Calculated properties

At the EAM (force field) level, Pd$_2$PtFe$_5$ (space group Cmmm, orthorhombic) (remark: without LO-TO splitting) shows a highest Γ-point phonon frequency of 253 cm-1.
According to r²SCAN+D3(BJ), Se2Cl (space group C2/m) has a mean atomic volume of 25.6 Å^3/atom.